Simulation summary

[DFT-r2SCAN] Nb2MoIn in #123: interband ε2 (0.5 eV) = 30, interband ε2 (0.75 eV) = 36, interband ε2 (1 eV) = 36, interband ε2 (1.25 eV) = 33, interband ε2 (1.5 eV) = 31, interband ε2 (2 eV) = 28
[DFT-r2SCAN] ordered Hf0.5Zr0.5Au3 in #25: interband ε2 (0.5 eV) = 44, interband ε2 (0.75 eV) = 29, interband ε2 (1 eV) = 26, interband ε2 (1.25 eV) = 25, interband ε2 (1.5 eV) = 21, interband ε2 (2 eV) = 16